First-principles data

With r2SCAN, we obtain for Hf4InN3 [P63/mmc] a shear modulus G of 122 GPa and a modulus of elasticity of 304 GPa.
Calculations on a neutral missing sulfur atom (v_S) in Nd2GeS [C2/c] (S-rich chemical potentials) with r2SCAN+rVV10 yield a defect formation enthalpy ΔH_f of 5.2 eV.
Calculations on Ca7Sr2N6 [Cm] with r2SCAN yield a cell volume per atom of 18 Å^3/atom.
With r2SCAN+rVV10, we obtain for KSc9Mg9B30 [P31m] a density of 2.67 g/cm^3, an E_compound − E_competing phases of 38 meV/atom, an atomization energy per atom of 5.53 eV per atom and an electronic density of states at the Fermi level N(E_F) of 0.21 per eV per atom.
Calculations on Sr8Ti7O20(O2)2 [Cmce] with r2SCAN+U yield a net spin moment of 0.0 Bohr magnetons per atom.
Calculations on AlNa3K3O4F [P63mc] with r2SCAN yield a net spin moment of 0.0 Bohr magnetons per atom.
With r2SCAN, we obtain for Pt3W [P2/m] a net spin moment of 0.0 Bohr magnetons per atom.
Calculations on the Au3CuHf4(010) surface [Pmm2] with PBEsol yield a vacuum work function of 4.6 eV.